Simulation summary

crystal & symmetry & functional & remark & formation energy per atom [eV/atom] & experiment \\
\hline
monoclinic manganese bismuth iodide Mn3BiI3 & Pm & LDA & not the ground state & 0.2 & - \\
orthorhombic Hg4MgS4Te & Imm2 & GGA-PBEsol & - & -0.4 & - \\
cubic titanium silver selenide TiAg3Se4 & P-43m & LDA & doubtful: it includes the strain energy of another functional's geometry & -0.3 & - \\
rhombohedral lithium lanthanum iron oxide LiLa2FeO6 & R-3 & GGA-PBEsol & not the ground state & -2.6 & - \\
tetragonal magnesium tin oxide MgSn3O4 & I4mm & r2SCAN+rVV10 & - & -1.7 & - \\
rhombohedral intermetallic Ta3Mo3Pt2 & R32 & GGA-PBEsol & - & -0.3 & - \\
ZrAgAl & P-6m2 & r²SCAN & - & -0.3 & - \\
tetragonal hafnium iridium germanide HfIrGe2 & P4/nmm & r²SCAN & - & -0.5 & - \\
tetragonal LaAsO4 & I41/amd & r²SCAN & - & -2.6 & LaAsO4 (P21/c): formation enthalpy -1556.9 kJ/mol (298 K) \\
orthorhombic intermetallic La2InGa3Al4 & Amm2 & LDA & - & -0.5 & - \\
AuTeH & P-1 & SCAN+rVV10 & - & -0.1 & - \\
rhombohedral PbZn4SSe4 & R3m & GGA-PBEsol & - & -0.6 & - \\
tetragonal intermetallic CaHfNbIr2 & I-4m2 & revTPSS & - & -0.5 & - \\
trigonal hafnium niobium indium carbide HfNbInC & P-3m1 & SevenNet-l3i5 (machine-learned potential) & - & -0.6 & - \\
monoclinic aluminum titanium oxide Al4TiO8 & C2/m & r2SCAN+rVV10 & - & -3.3 & - \\
monoclinic gallium scandium aluminum nitride GaScAl2N4 & Cm & HSE06 & - & -1.1 & - \\